First-principles data

Task: estimate the G0W0@r²SCAN result for Zr₄Nb₄Si₈Sb₄Se₃S (P4mm) (start: r²SCAN).
Answer: quasiparticle residue ZF at the Fermi surface in G₀W₀ starting from r2SCAN 0.72, G0W0 band narrowing at the Fermi level (r2SCAN starting point) -1 % and occupied quasiparticle bandwidth from one-shot GW on r2SCAN 15.20 eV